DFT results

GGA-PBE predicts that BiO6Ru2Ti [R3, no. 146] (remark: doubtful: the cell and its end members may not have kept one structure) has an energy of mixing from BiRuO3 and TiRuO3 in the R3c structure of 82.63 meV/atom.